crystal  functional  remark  result
Si₁₋ₓGeₓ (x = 0.25)/Si₁₋ₓGeₓ (x = 0.625) heterojunction, (001) orientation, at the in-plane lattice constant of Si₀.₂₅Ge₀.₇₅  HSE06 + SOC  -  electron barrier from the first layer into the second 0.361 eV; hole barrier from the first layer into the second -0.195 eV; calculated first layer's gap 0.704 eV; calculated second layer's gap 0.869 eV
AlₓGa₁₋ₓN (x = 0.6875)/AlₓGa₁₋ₓN (x = 0.5625) heterojunction, (0001) orientation, at the in-plane lattice constant of AlN  HSE06 + SOC  -  electron barrier from the first layer into the second -0.189 eV; calculated first layer's gap 4.80 eV; calculated second layer's gap 4.54 eV
InₓGa₁₋ₓSb (x = 0.5)/InAs₁₋ₓSbₓ (x = 0.625) heterojunction, (110) orientation, at the in-plane lattice constant of InAs₀.₃₇₅Sb₀.₆₂₅  HSE06 + SOC  a layer has next to no gap  electron barrier from the first layer into the second -0.352 eV; hole barrier from the first layer into the second 0.176 eV; calculated first layer's gap 0.143 eV; calculated second layer's gap -0.0327 eV
ZnO/Mg₀.₃₇₅Cd₀.₁₂₅Zn₀.₅O heterojunction, (10−10) orientation, at the in-plane lattice constant of ZnO  HSE06 + SOC  -  electron barrier from the first layer into the second 0.175 eV; calculated first layer's gap 2.47 eV; calculated second layer's gap 3.01 eV
GaSb/In0.125Al0.875As0.5625Sb0.4375 on GaSb(001)  HSE06 + SOC  -  electron barrier from the first layer into the second 0.160 eV; hole barrier from the first layer into the second 0.577 eV; calculated first layer's gap 0.589 eV; calculated second layer's gap 1.33 eV
Si₀.₆₂₅Ge₀.₃₄₃₇₅Sn₀.₀₃₁₂₅/Si heterojunction, (001) orientation, at the in-plane lattice constant of Si  HSE06 + SOC  -  electron barrier from the first layer into the second -0.101 eV; hole barrier from the first layer into the second 0.471 eV; calculated first layer's gap 0.753 eV; calculated second layer's gap 1.12 eV
InP/HgₓCd₁₋ₓS (x = 0.25) heterojunction, (110) orientation, at the in-plane lattice constant of InP  HSE06 + SOC  this method failed a lab check: barrier for electrons  electron barrier from the first layer into the second -0.492 eV
InAs₁₋ₓPₓ (x = 0.4375)/In₀.₉₃₇₅Ga₀.₀₆₂₅As₀.₄₃₇₅P₀.₅₆₂₅ heterojunction, (001) orientation, at the in-plane lattice constant of InP  HSE06 + SOC  -  electron barrier from the first layer into the second 0.0653 eV; hole barrier from the first layer into the second 0.0891 eV; calculated first layer's gap 0.767 eV; calculated second layer's gap 0.921 eV
Zn0.4375Cd0.5625Se/Hg0.5Zn0.0625Mg0.4375Se on InP(001)  HSE06 + SOC  -  electron barrier from the first layer into the second -0.359 eV; hole barrier from the first layer into the second -0.0403 eV; calculated first layer's gap 1.68 eV; calculated second layer's gap 1.29 eV
In0.75Al0.25As/In0.75Al0.25As0.375P0.625 on InP(001)  HSE06 + SOC  -  electron barrier from the first layer into the second 0.274 eV; hole barrier from the first layer into the second 0.290 eV; calculated first layer's gap 0.878 eV; calculated second layer's gap 1.44 eV
ZnₓCd₁₋ₓSe (x = 0.3125)/Hg₀.₁₈₇₅Zn₀.₀₆₂₅Cd₀.₄₃₇₅Mg₀.₃₁₂₅S₀.₆₈₇₅Se₀.₃₁₂₅ heterojunction, (001) orientation, at the in-plane lattice constant of InP  HSE06 + SOC  -  electron barrier from the first layer into the second -0.0210 eV; hole barrier from the first layer into the second 0.485 eV; calculated first layer's gap 1.56 eV; calculated second layer's gap 2.02 eV
Ge/In₀.₁₈₇₅Ga₀.₈₁₂₅As₀.₀₆₂₅P₀.₉₃₇₅ heterojunction, (110) orientation, at the in-plane lattice constant of Ge  HSE06 + SOC  this method failed a lab check: barrier for electrons  electron barrier from the first layer into the second 0.225 eV